Crystal	Symmetry	Method	Result
chalcopyrite AgInS2	No. 122	the study of doping limits (r²SCAN, against HSE06's band edges)	n-type Fermi-level pinning position below the conduction band edge -0.18 eV; p-type doping limit above the VBM 0.08 eV
CaAl2Si2-type BaMg2As2	P-3m1	the study of doping limits (r²SCAN, against HSE06's band edges)	n-type Fermi-level pinning position below the conduction band edge -0.68 eV; p-type doping limit above the VBM -0.06 eV; lower of the n-type and p-type doping limits -0.68 eV
Ca3C3Cl2	Cmcm	the study of doping limits (r²SCAN, against HSE06's band edges)	n-type Fermi-level pinning position below the conduction band edge -0.65 eV; p-type doping limit above the VBM 0.31 eV
Ga2 S4 Sr1	No. 66	the study of doping limits (r²SCAN+rVV10, against HSE06's band edges)	n-type Fermi-level pinning position below the conduction band edge 0.53 eV; p-type doping limit above the VBM 0.49 eV
Ba1 P2 Si1	No. 15	the study of doping limits (r²SCAN, against HSE06's band edges)	n-type Fermi-level pinning position below the conduction band edge -0.33 eV; p-type doping limit above the VBM 0.10 eV
Hf1 Se2	No. 166	the study of doping limits (r²SCAN+rVV10, against HSE06's band edges)	n-type Fermi-level pinning position below the conduction band edge -1.06 eV; p-type doping limit above the VBM -0.01 eV
orthorhombic perovskite SrHfO3	No. 62	the study of doping limits (r²SCAN, against HSE06's band edges)	n-type Fermi-level pinning position below the conduction band edge 0.08 eV; p-type doping limit above the VBM 0.97 eV
Al1 Bi1 Cd1 Te1	No. 160	the study of doping limits (r²SCAN, against HSE06's band edges)	n-type Fermi-level pinning position below the conduction band edge -0.51 eV; p-type doping limit above the VBM 0.19 eV